DFT results

Sc<sub>6</sub>Zr<sub>2</sub>O (space group C2/m) by r2SCAN -> average Bader volume per Sc atom 16.9 Å^3, average Bader volume per Zr atom 36.3 Å^3, average Bader volume per O atom 12.5 Å^3
Ca<sub>2</sub>Pt<sub>3</sub>GaGe<sub>4</sub> (space group P-4m2) by r2SCAN -> average Bader volume per Ca atom 13.7 Å^3, average Bader volume per Pt atom 25.1 Å^3, average Bader volume per Ga atom 16.6 Å^3, average Bader volume per Ge atom 17.5 Å^3
Cs<sub>2</sub>MnNpO<sub>6</sub> (space group I4/mmm) by r2SCAN+U -> average Bader volume per Cs atom 30.7 Å^3, average Bader volume per Mn atom 11.9 Å^3, average Bader volume per Np atom 13.2 Å^3, average Bader volume per O atom 14.7 Å^3
K<sub>2</sub>CdZn<sub>2</sub>O<sub>4</sub> (space group C2/m) by r2SCAN -> average Bader volume per K atom 18.9 Å^3, average Bader volume per Cd atom 14.9 Å^3, average Bader volume per Zn atom 10.6 Å^3, average Bader volume per O atom 15.4 Å^3
CsKPaCl<sub>6</sub> (space group P-31c) by r2SCAN+rVV10 -> average Bader volume per Cs atom 40.6 Å^3, average Bader volume per K atom 22.1 Å^3, average Bader volume per Pa atom 19.6 Å^3, average Bader volume per Cl atom 35.2 Å^3
Ti<sub>3</sub>Se<sub>4</sub> (space group C2/m) by r2SCAN -> average Bader volume per Ti atom 10.6 Å^3, average Bader volume per Se atom 27.3 Å^3
KBaCuBr<sub>4</sub> (space group P2<sub>1</sub>/m) by r2SCAN+rVV10 -> average Bader volume per K atom 22.2 Å^3, average Bader volume per Ba atom 27.0 Å^3, average Bader volume per Cu atom 15.2 Å^3, average Bader volume per Br atom 38.2 Å^3
EuGa<sub>2</sub> (space group P6/mmm) by r2SCAN -> average Bader volume per Eu atom 21.7 Å^3, average Bader volume per Ga atom 24.8 Å^3
Sc<sub>4</sub>PtCu<sub>3</sub> (space group P4/mmm) by r2SCAN -> average Bader volume per Sc atom 11.2 Å^3, average Bader volume per Pt atom 28.4 Å^3, average Bader volume per Cu atom 21.3 Å^3
K<sub>3</sub>FeO<sub>3</sub> (space group C2/m) by r2SCAN+U -> average Bader volume per K atom 19.7 Å^3, average Bader volume per Fe atom 10.4 Å^3, average Bader volume per O atom 18.5 Å^3
Sc<sub>6</sub>TiRh<sub>5</sub> (space group Cmmm) by r2SCAN -> average Bader volume per Sc atom 10.6 Å^3, average Bader volume per Ti atom 15.6 Å^3, average Bader volume per Rh atom 25.2 Å^3
Y3RhIr2Zn2Sn (space group Amm2) by r2SCAN -> average Bader volume per Y atom 14.8 Å^3, average Bader volume per Rh atom 22.4 Å^3, average Bader volume per Ir atom 27.9 Å^3, average Bader volume per Zn atom 16.6 Å^3, average Bader volume per Sn atom 21.3 Å^3